DFT results

formula & symmetry & case & functional & result \\
\hline
Ge4Se3S & P-1 & Sn on Se's site, an ordered alloy, on the 2i site with 3 Ge neighbours at a mean 2.57 Å & r2SCAN+rVV10 & Bader charge of the Sn atom (defect charge +4) 0.78 e; Bader charge of the Sn atom (defect charge +2) 0.57 e; Bader charge of the Sn atom (defect charge 0) 0.25 e; Bader charge of the Sn atom (defect charge -1) 0.11 e; Bader charge of the Sn atom (defect charge -2) 0.02 e \\
luzonite-type Ga₃AlAs₄ & - & tin at the arsenic position (Sn_As), alloy with ordered site occupancies & DFT (r2SCAN) & Bader charge of the Sn atom (defect charge +1) -0.24 e; Bader charge of the Sn atom (defect charge 0) -0.33 e; Bader charge of the Sn atom (defect charge -1) -0.61 e \\